DFT results

When Al vacancy in IrAl (Pm-3m) is calculated with PBEsol + dilute-defect thermodynamics (remark: not checked against measurements; may not be converged with the cell's size; defects are too plentiful for the dilute model), the effective energy of formation of the defect at low temperature, stoichiometric crystal is 0.08 eV.